Computed values

[DFT-r2SCAN] tetragonal CaOsSi3 [I4mm]: total magnetic moment per atom = 0.00 Bohr magnetons per atom
[DFT-r2SCAN] tetragonal LuP2Ru2 [I4/mmm]: total magnetic moment per atom = 0.00 Bohr magnetons per atom
[DFT-r2SCAN] triclinic Ir2RhTe6 [P-1]: total magnetic moment per atom = 0.00 Bohr magnetons per atom
[DFT-r2SCAN] A-lanthanum(III) oxide: total magnetic moment per atom = 0.00 Bohr magnetons per atom
[DFT-r2SCAN] Ti3Al [P63/mmc]: total magnetic moment per atom = 0.00 Bohr magnetons per atom
[DFT-r2SCAN] PdP3 [Im-3]: total magnetic moment per atom = 0.00 Bohr magnetons per atom
[DFT-PBE] cubic Cu2SiZr [Fm-3m]: total magnetic moment per atom = 0.00 Bohr magnetons per atom
[DFT-r2SCAN] tetragonal Cs2F5Ga [P4/mmm]: total magnetic moment per atom = 0.00 Bohr magnetons per atom
[r2SCAN+rVV10] monoclinic CdCl4Tl2 [C2/c]: total magnetic moment per atom = 0.00 Bohr magnetons per atom
[r2SCAN+rVV10] AcPt2Sn [Pmma]: total magnetic moment per atom = 0.00 Bohr magnetons per atom
[r2SCAN+rVV10] orthorhombic Cl4Na2Sr [Pbam]: total magnetic moment per atom = 0.00 Bohr magnetons per atom
[DFT-r2SCAN] Pd6Si2P [P-62m]: total magnetic moment per atom = 0.00 Bohr magnetons per atom